First-principles data

r2SCAN meta-GGA run on LaCoNiGa₅ (Imm2, no. 44) finished: S-wave velocity of the polycrystalline material = 2.698 km s⁻¹, Debye temperature from elastic wave velocities = 348.8 K
SOGGA run on Mn₂Fe₃Pt₃Ni₈ (Pm, no. 6), point defect Ag_Mn (next to 1 Fe, 1 Mn, 8 Ni and 2 Pt), 1/4 substitution (remark: doubtful: it includes the strain energy of another functional's geometry) finished: energy of substitution = 0.84 eV
MACE-MPA-0 (machine-learned potential) run on BaLaNO (R3m, no. 160) (remark: without LO-TO splitting) finished: highest Γ-point phonon frequency = 413 cm-1
DFT (PBEsol) run on α-TeO2 (P41212), Mo substituting for Te, 12.5% Mo (remark: doubtful: differences from other cells or methods may come from unequal k-meshes, smearings or other settings) finished: maximum site-projected spin moment = 1.081 μ_B
HISS run on (010) In₃Ga₂P₂As₃ surface (Cm, no. 8), slab thickness = 4.1 Å finished: computed Eg (direct) = 2.693 eV
BEEF-vdW run on La₃Mn₂Sb₃O₁₄ (R-3m, no. 166) finished: maximum site-projected spin moment = 4.480 μ_B
r2SCAN meta-GGA run on baddeleyite (ZrO₂), point defect Ce_Zr, 1/8 substitution finished: energy of substitution = 0.83 eV
HSE06 hybrid DFT run on A15 V₃Ir, point defect Ge_Ir, 1/8 substitution finished: DOS near EF (about ±0.4 eV) = 0.510 states/eV per atom
r2SCAN meta-GGA run on AgCd2GaSe4 (Cm), neutral Se vacancy (next to 1 Ag and 3 Cd), 32-atom cell finished: average outward displacement of the defect's nearest neighbors = -0.652 angstrom, greatest distance moved by any host atom = 1.229 angstrom
r2SCAN+D3(BJ) run on Hf₄NbS₁₀ (C2/m, no. 12) finished: formation energy from the elements = -1.74 eV/atom
HSE06 hybrid DFT run on TiV₃C₂As₂ (Cm, no. 8) finished: computed E_gap = 0.00 eV
r2SCAN+D3(BJ) run on LaCu₇O₁₂ (Im-3, no. 204), neutral point defect La_Cu (4-fold site), 40 atoms per supercell finished: DOS near EF (about ±0.4 eV) = 0.360 states/eV per atom
DFT (PBEsol) run on InAl₃BAs₅ (R3m, no. 160) finished: computed highest occupied to lowest unoccupied eigenvalue gap = 0.000 eV
DFT-LDA run on Mg₂La (P6₃/mmc, no. 194) finished: DOS near EF (about ±0.4 eV) = 1.094 states/eV per atom
HSE06 hybrid DFT run on In₆N₂P₃Sb (Pm, no. 6), point defect Te_P (site 2 of 3), 1/6 substitution (remark: doubtful: it includes the strain energy of another functional's geometry) finished: energy of substitution = 0.29 eV
WC run on Nb finished: DOS near EF (about ±0.4 eV) = 1.464 states/eV per atom